Calculated properties

crystal & system & method & internuclear distance R(Cl-Cl) of the bond that undergoes scission [angstrom] & Mayer index for the Cl–Cl bond that undergoes scission & Rh–Cl distance for the shorter bond formed in the reaction [angstrom] & bond order from Mayer analysis of the shorter Rh–Cl bond formed on going from reactants to products & Rh–Cl bond length (longer bond formed by the reaction) [angstrom] & Mayer BO of the longer Rh-Cl bond created by the reaction \\
\hline
reactant complex of the gas-phase oxidative addition Rh(acac) + Cl2 → Rh(acac)Cl2 & triplet; acac: acetylacetonate & ωB97X-D3(BJ) & 2.04 & 0.95 & 2.29 & 0.62 & 3.59 & 0.13 \\